DFT results

Compound, Symmetry, Case, Method, Electron work function [eV]
tetragonal CoNiSi₄(101), P4/mmm, t_film = 12.3 Å, LDA, 5.0